1. In at the P site near the interface of pseudomorphic In$_{0.5}$Ga$_{0.5}$As on an InP(001) substrate, 2.1 Å into the InP from interface 1, site bonded to 4 In: HISS (remark: one site in one model; shallow levels aren't counted) energetically favoured charge state with E$_{F}$ at the top of the In$_{0.5}$Ga$_{0.5}$As valence band 1 e, thermodynamically stable charge state at E$_{F}$ = E$_{CBM}$ in In$_{0.5}$Ga$_{0.5}$As -1 e